Calculated properties

Li3Ag (space group Fm-3m, no. 225); AM05; electronic density of states near the Fermi level (within about 0.2 eV): 0.372 states/eV per atom; mean magnitude of the group velocity on the Fermi surface: 7.651 10⁵ m/s